{"formula": "SrCu2", "sg": "#191", "xc": "linear response in PBEsol", "electron-phonon coupling constant λ": 0.18}
{"formula": "TbSc4S5", "sg": "#166", "xc": "linear response in PBEsol", "electron-phonon coupling constant λ": 0.71}